Simulation summary

[HSE06 on r2SCAN geometries] amorphous In-Ga oxide (In:Ga = 1:2), nearest metal to an H on metal at interstitial H (charge -1) (remark: such values missed their lab check, which had only other elements; a learned potential made the glass; some sites include a lasting rearrangement of the glass; most sites probably have a lower form): average absolute ¹¹⁵In quadrupole coupling constant C_Q over 10 sites occupied by In = 289 MHz, minimum magnitude of the ¹¹⁵In quadrupolar coupling constant C_Q over 10 In sites = 213 MHz, ¹¹⁵In quadrupole coupling e²qQ/h (C_Q), largest magnitude among 10 sites occupied by In = 413 MHz, spread (1 s.d.) in the absolute value of the nuclear quadrupole coupling constant C_Q of ¹¹⁵In among 10 sites where the atom is indium = 67 MHz, ¹¹⁵In quadrupole coupling constant magnitude C_Q averaged over the 3 sites where the ¹¹⁵In bonds to 4 O and 1 H = 253 MHz, ¹¹⁵In quadrupole coupling constant magnitude C_Q averaged over the 6 sites where the ¹¹⁵In bonds to 5 O and 1 H = 287 MHz
[HSE06 on r2SCAN geometries] a-In–Ga–Zn–O with cation ratio In:Ga:Zn = 2:1:2, metal with a share of the trapped electrons at an O vacancy (charge 0) (remark: such values missed their lab check, which had only other elements; a learned potential made the glass; some sites may ionize in a larger cell): mean absolute ¹¹⁵In NQCC (C_Q) for the 5 sites with 5 O in the first coordination shell = 159 MHz